Computed values

Task: estimate the PBEsol result for VO2 (vanadium(IV) oxide) (I4/mmm) (magnetic moments reversed on every other (001) plane).
Answer: density of states within about 0.4 eV of the Fermi level 0.689 states/eV per atom, largest spin moment on one atom 0.130 μB and energy relative to the ferromagnetic start 35.78 meV per V atom

Q: What does PBE give for Cr3NaN (P-4m2)?
A: The density of states within about 0.4 eV of the Fermi level is 0.711 states/eV per atom and the largest spin moment on one atom is 2.451 μB.

Task: estimate the PBE result for MoSi7C8 (R3m) (pressure: 4 GPa).
Answer: density of states within about 0.4 eV of the Fermi level 0.143 states/eV per atom

Task: estimate the LDA result for Ta3PbS6 (P63/mcm).
Answer: density of states within about 0.4 eV of the Fermi level 0.266 states/eV per atom

Task: estimate the PBEsol result for HfTaN2 (Amm2) (+1% strain applied along the [001] axis).
Answer: density of states within about 0.4 eV of the Fermi level 0.317 states/eV per atom, energy relative to the unstrained cell 1.666 meV/atom and uniaxial stress, positive in tension 4.807 GPa

Q: What does PW91 give for TaNbC2 (R-3m)?
A: The density of states within about 0.4 eV of the Fermi level is 0.336 states/eV per atom.

Q: What does WC give for CoMnFeS4 (Imma) (remark: not the ground state)?
A: The density of states within about 0.4 eV of the Fermi level is 0.843 states/eV per atom, the spin polarisation near the Fermi level is -41.54 % and the largest spin moment on one atom is 2.708 μB.

Q: What does LDA give for Na2PO8Br (P3) (fixed Na2PO8Cl cell) (remark: doubtful)?
A: The density of states within about 0.4 eV of the Fermi level is 0.722 states/eV per atom.

Task: estimate the PBE result for Mo3P (trimolybdenum phosphide) (I-42m).
Answer: density of states within about 0.4 eV of the Fermi level 0.686 states/eV per atom

Task: estimate the PBEsol result for Nb3CO2 (P-3m1).
Answer: density of states within about 0.4 eV of the Fermi level 0.448 states/eV per atom

Task: estimate the PBE result for Co3Ni2Si10 (C2/m) (+2% strain applied along the [001] axis).
Answer: density of states within about 0.4 eV of the Fermi level 0.239 states/eV per atom, energy relative to the unstrained cell 4.060 meV/atom and uniaxial stress, positive in tension 4.555 GPa

Task: estimate the LDA result for VMo3Te2S6 (Pm) (-0.8% strain applied along the [100] axis).
Answer: density of states within about 0.4 eV of the Fermi level 0.374 states/eV per atom, energy relative to the unstrained cell 0.496 meV/atom and uniaxial stress, positive in tension -1.332 GPa